Computed values

We ran DFT (r2SCAN) on Cr_i migration in hexagonal hafnium diboride (space group P6/mmm) and found that its Bader charge of Cr (at the transition state) is 0.10 e, its magnetic moment of Cr (at the transition state) is 0.63 μB, its relaxation volume (at the transition state) is 19.6 Å³, its shortest Cr-B distance (at the transition state) is 1.89 Å and its shortest Cr-Hf distance (at the transition state) is 1.97 Å.

We ran DFT (r2SCAN) on a Cr atom occupying a W lattice site in hexagonal tungsten carbide (space group P-6m2) and found that its Bader charge of Cr is 1.16 e, its magnetic moment of Cr is 0 μB, its relaxation volume is -3.6 Å³, its shortest Cr-C distance is 2.17 Å and its shortest Cr-W distance is 2.81 Å.